Calculated properties

We ran r2SCAN on HSE06 geometries on the (Sr_{Hf} + S_{O}) complex in baddeleyite-type hafnium dioxide (charge +1, spin 1/2, on the O site with 3 Hf at a mean 2.08 Å, about C1 symmetry, nucleus: O with 4 Hf at 2.12 to 2.28 Å, 2.8 Å from the atom with the most spin) (remark: this charge is never the stable one; in a test radical the isotropic part was over 25% off the all-electron value) and found that its a_iso(¹⁷O) is -5.41 MHz and its anisotropic ¹⁷O hyperfine coupling constant b (A∥ = a + 2b) is -2.48 MHz.